Computed values

TASK on r2SCAN geometries gives MgZnO2 (Pmc21) with Al on 6.25% of the Zn sites (1.3×10²¹ cm⁻³) (ordered alloy, periodic array of neutral dopants, at the undoped r2SCAN lattice, no spin-orbit coupling) (remark: the same calculation in HSE06 missed its lab check) an optical (conductivity) effective mass of electrons in the a direction (undoped host, RBA, same carrier density) of 0.502 m_e, a rigid-band electron optical mass along [010] of the dopant-free host at the same carrier concentration of 0.531 m_e and an optical effective mass along the c axis (undoped host, rigid bands, same electron concentration) of 0.513 m_e.